Formula & Case & Theory & Remark & Mean energy of the lowest Nb d level in the conduction band (above the valence band edge) [eV] & Bottom of the lowest Nb d level in the conduction band (above the valence band edge) [eV] & Top of the lowest Nb d level in the conduction band (above the valence band edge) [eV] & Filling of the lowest Nb d level in the conduction band [%] & Share on Nb of the lowest Nb d level in the conduction band [%] \\
\hline
SnO$_2$ (P42/mnm) at a substitutional Nb doping level of 5.7×10²⁰/cm³ (2.08% of Sn positions) & neutral dopants arranged periodically, fixed undoped r2SCAN cell, without spin-orbit interaction & TASK on r²SCAN geometries & not checked against measurements; dopant states pin the Fermi level, so the carrier count is an estimate & 3.39 & 3.37 & 3.39 & 9 & 70 \\